Computed values

Ba2Cu2STeSe (Cm, No. 8), biaxially strained by +2% in the (001) plane, cell otherwise fixed | DFT (PBEsol) | energy relative to the unstrained cell: 6.879 meV/atom | mean in-plane stress, positive in tension: 2.104 GPa
chalcopyrite zinc germanium phosphide (I-42d, No. 122), shear strain of +1.12% between the [100] and [001] directions | PET-MAD-S 1.6 (machine-learned potential) | energy relative to the unstrained cell: 0.441 meV/atom | shear stress: 0.659 GPa
L12 TaRh3 (Pm-3m, No. 221), under uniaxial strain of -3.6% in the [110] direction, other dimensions fixed | PET-OMAD-S (machine-learned potential) | energy relative to the unstrained cell: 31.57 meV/atom | uniaxial stress, positive in tension: -21.23 GPa
Cd2Zn3S2Te3 (R3m, No. 160), biaxially strained by +2.4% in the (0001) plane | r2SCAN meta-GGA | energy relative to the unstrained cell: 9.121 meV/atom | mean in-plane stress, positive in tension: 2.159 GPa
Mg2Zn3O5 (I-4m2), -1% biaxial strain in the (001) plane | rigid-ion Morse (force field) | energy relative to the unstrained cell: 0.564 meV/atom | mean in-plane stress, positive in tension: -0.784 GPa
Cs3TeO4F (P-43m), +3% biaxial strain in the (111) plane, other dimensions held | r2SCAN meta-GGA | energy relative to the unstrained cell: 7.316 meV/atom | mean in-plane stress, positive in tension: 1.363 GPa
SrSnF6 (P312, No. 149), shear strain of +3.6% between the [11-20] and [1-100] directions | SevenNet-l3i5 (machine-learned potential) | energy relative to the unstrained cell: 0.535 meV/atom | shear stress: 0.265 GPa
BaSr2CaO4 (Cmmm), -2.4% biaxial strain in the (001) plane, other dimensions held | r2SCAN meta-GGA | energy relative to the unstrained cell: 14.52 meV/atom | mean in-plane stress, positive in tension: -5.946 GPa
Y2ScInN4 (P4/mmm), -1.5% biaxial strain in the (001) plane | r2SCAN+D3(BJ) | energy relative to the unstrained cell: 7.657 meV/atom | mean in-plane stress, positive in tension: -6.379 GPa
magnesium acetylide (P42/mnm, No. 136), biaxially strained by -0.5% in the (001) plane | DFT-LDA | energy relative to the unstrained cell: 0.625 meV/atom | mean in-plane stress, positive in tension: -1.315 GPa
Mg2ZnO3 (P-6m2), +2% biaxial strain in the (0001) plane, other dimensions held | r2SCAN meta-GGA | energy relative to the unstrained cell: 8.448 meV/atom | mean in-plane stress, positive in tension: 5.999 GPa
Mg2SSe (R-3m, No. 166), biaxially strained by +1% in the (0001) plane, cell otherwise fixed | PET-OMAD-S+D3(BJ) (machine-learned potential) | energy relative to the unstrained cell: 2.025 meV/atom | mean in-plane stress, positive in tension: 1.765 GPa
Sn2PtS3Se3 (Cm, No. 8), biaxially strained by +2% in the (001) plane, cell otherwise fixed | r2SCAN+rVV10 | energy relative to the unstrained cell: 9.942 meV/atom | mean in-plane stress, positive in tension: 3.289 GPa
β-lead dioxide, biaxially strained by +2.4% in the (100) plane | PET-OMAD-S (machine-learned potential) | energy relative to the unstrained cell: 6.393 meV/atom | mean in-plane stress, positive in tension: 3.130 GPa
Ba2MgInZn2Ga4 (C222), -1% biaxial strain in the (001) plane | DFT (PBEsol) | energy relative to the unstrained cell: 1.501 meV/atom | mean in-plane stress, positive in tension: -1.050 GPa
zinc blende gallium antimonide, shear strain of +1.2% between the [001] and [110] directions | DFT (PBEsol) | energy relative to the unstrained cell: 0.417 meV/atom | shear stress: 0.429 GPa
BaCaF2 (R-3m, No. 166), uniaxially strained by -0.8% along [11-20] | r2SCAN meta-GGA | energy relative to the unstrained cell: 0.238 meV/atom | uniaxial stress, positive in tension: -0.351 GPa
Rb2AsOF5 (I4mm, No. 107), biaxially strained by +1% in the (110) plane | vdW-DF2 | energy relative to the unstrained cell: 0.073 meV/atom | mean in-plane stress, positive in tension: 0.271 GPa
C54 titanium disilicide (Fddd, No. 70), uniaxially strained by -2.4% along [100] | MACE-MPA-0 (machine-learned potential) | energy relative to the unstrained cell: 6.076 meV/atom | uniaxial stress, positive in tension: -5.912 GPa
CaBi (P63/mmc, No. 194), biaxially strained by -1.6% in the (0001) plane | DFT (PBEsol) (remark: doubtful) | energy relative to the unstrained cell: 4.559 meV/atom
SnSi7 (P-4m2, No. 115), biaxially strained by +2.4% in the (001) plane, cell otherwise fixed | PET-MAD-S 1.6 (machine-learned potential) | energy relative to the unstrained cell: 13.55 meV/atom | mean in-plane stress, positive in tension: 3.960 GPa
MgCdZn2S4 (P-42m, No. 111), biaxially strained by +2% in the (001) plane, cell otherwise fixed | mBEEF | energy relative to the unstrained cell: 10.84 meV/atom | mean in-plane stress, positive in tension: 2.906 GPa
Ca2SnSe2S (Imm2, No. 44), biaxially strained by +1.5% in the (001) plane | MACE-MPA-0 (machine-learned potential) | energy relative to the unstrained cell: 3.207 meV/atom | mean in-plane stress, positive in tension: 1.277 GPa
WMoO4 (Cmmm, No. 65), uniaxially strained by -2.25% along [001] | r2SCAN-L (remark: doubtful) | energy relative to the unstrained cell: 7.566 meV/atom
boron nitride (F-43m, No. 216), uniaxially strained by -1% along [111] | r2SCAN meta-GGA | energy relative to the unstrained cell: 2.003 meV/atom | uniaxial stress, positive in tension: -10.33 GPa
InAl2P3 (I-4m2, No. 119), biaxially strained by +1% in the (001) plane | DFT (PBEsol) | energy relative to the unstrained cell: 1.494 meV/atom | mean in-plane stress, positive in tension: 1.085 GPa
Zn3CdO2S2 (C2, No. 5), biaxially strained by +3% in the (001) plane, cell otherwise fixed | r2SCAN meta-GGA | energy relative to the unstrained cell: 18.55 meV/atom | mean in-plane stress, positive in tension: 5.715 GPa
Mg2Cd3Te5 (I-4m2, No. 119), under uniaxial strain of +2.4% in the [100] direction, other dimensions fixed | DFT (PBEsol) | energy relative to the unstrained cell: 3.607 meV/atom | uniaxial stress, positive in tension: 1.403 GPa
InGaPAs (P3m1), +1.6% biaxial strain in the (10-10) plane, other dimensions held | GFN1-xTB (tight binding) | energy relative to the unstrained cell: 5.871 meV/atom | mean in-plane stress, positive in tension: 2.326 GPa
HgZnSn2Sb4 (I-4, No. 82), shear strain of +4.5% between the [110] and [001] directions | PET-OMat-S (machine-learned potential) | energy relative to the unstrained cell: 5.163 meV/atom | shear stress: 1.094 GPa
3R-tungsten disulfide (R3m, No. 160), uniaxially strained by +3.6% along [11-20] | CHGNet 0.3.0+D3(BJ) (machine-learned potential) | energy relative to the unstrained cell: 8.096 meV/atom | uniaxial stress, positive in tension: 4.378 GPa
β-ErH2 (Fm-3m), +1% biaxial strain in the (110) plane | SevenNet-0 (machine-learned potential) | energy relative to the unstrained cell: 0.876 meV/atom | mean in-plane stress, positive in tension: 1.246 GPa